ordered In0.5Al0.5P [No. 115], Mg incorporated on the Al sublattice (MgAl) by DD-RSH-CAM => distance from the Mg atom to its nearest neighbour, P (charge 0) 2.49 Å, displacement of the Mg atom from the lattice site (charge 0) 0.02 Å